## HgCd (P6/mmm)
r2SCAN+rVV10, from the optical spectrum results
plasma energy of the free electrons: 7.09 eV

## Sr₂PtAgP₂ (Pmma)
r2SCAN+rVV10, from the optical spectrum results
plasma energy of the free electrons: 3.51 eV

## SrSb₂SeF (I4/mmm)
r2SCAN, from the optical spectrum results
plasma energy of the free electrons: 5.71 eV

## Hg₃I (I4/mmm)
r2SCAN+rVV10, from the optical spectrum results
plasma energy of the free electrons: 2.32 eV